the gas-phase reaction SiH3(iBu) → SiH3 + iBu by CCSD(T)//PBE0-D3(BJ) -> bond dissociation energy at 298 K (as an enthalpy) 353.4 kJ mol⁻¹
cubic diamond (C), Fe at an interstitial site, charge state -1, 1 unpaired electron, free-carrier scattering neglected, defect concentration 1 × 10²⁰ cm⁻³ by HSE06 (partly with r2SCAN force constants) + T-matrix and Boltzmann transport (remark: the same calculation in r2SCAN missed its lab check on dopants that give free carriers; leaves out scattering by the defect's spin or reorientation; rough, as its spin state depends on the k-points) -> mode-averaged phonon-defect scattering rate at ν = 4 THz 630 ns⁻¹, mode-averaged phonon-defect scattering rate at ν = 6 THz 37 ns⁻¹, mode-averaged phonon-defect scattering rate at ν = 8 THz 120 ns⁻¹, mode-averaged phonon-defect scattering rate at ν = 12 THz 320 ns⁻¹, mode-averaged phonon-defect scattering rate at ν = 16 THz 250 ns⁻¹, mode-averaged phonon-defect scattering rate at ν = 24 THz 200 ns⁻¹